{"formula": "ZnAg5", "sg": "R32", "xc": "DFT (r2SCAN)", "mean Bader charge (Ag) [e]": -0.06, "mean Bader charge (Zn) [e]": 0.32}